Calculations on Se_{Te} (next to 4 Cd) in HgCd3Te4 (space group Amm2, orthorhombic) (on 1 of 16 sublattice sites) with r²SCAN yield a substitution energy of -0.31 eV. With PBEsol, we obtain for Pd_{Au} in Cd2Au4Ca (space group I4/mmm, tetragonal) (on 1 of 16 sublattice sites) a substitution energy of -0.11 eV. With PET-MAD-S 1.6 (machine-learned potential), we obtain for As substituting for Ge in WGe2 (space group I4/mmm) (1 in 18) a substitution energy of 0.21 eV. With PET-MAD-S 1.6 (machine-learned potential), we obtain for In substituting for Al in AlN (space group P42/mnm) (1 in 32) a substitution energy of 3.53 eV. Calculations on Al_{Zn} in ZnRh3La2 (space group R-3m, rhombohedral) (on 1 of 4 sublattice sites) with PBEsol yield a substitution energy of -0.94 eV. Calculations on Sn_{Sb} in PbFrSb (space group C2/m, monoclinic) (on 1 of 12 sublattice sites) with PET-MAD-S 1.6 (machine-learned potential) yield a substitution energy of 0.71 eV. Calculations on Ag_{Co} in Co2B (space group I4/mcm, tetragonal) (on 1 of 16 sublattice sites) with r²SCAN+rVV10 yield a substitution energy of 2.64 eV. With WC, we obtain for V substituting for Hg in HgTe (space group P3221) (1 in 12) (remark: doubtful: it includes the strain energy of another functional's geometry) a substitution energy of 0.53 eV.